With GGA-PBEsol, we obtain for In6AlP7 [I-4m2] a lowest optical phonon at the zone centre (negative if imaginary) of 43.23 cm⁻¹.
Calculations on Sc2ZnAl3 [R-3m] (+1.5% biaxial strain in the (0001) plane) with GGA-PBEsol yield a lowest optical phonon at the zone centre (negative if imaginary) of 109.9 cm⁻¹.
Calculations on Hf2CSi [P63/mmc] with PET-OMAD-S (machine-learned potential) yield a lowest optical phonon at the zone centre (negative if imaginary) of 63.96 cm⁻¹.
With HSE03, we obtain for MgYAlSn2 [P3m1] a lowest optical phonon at the zone centre (negative if imaginary) of 77.54 cm⁻¹.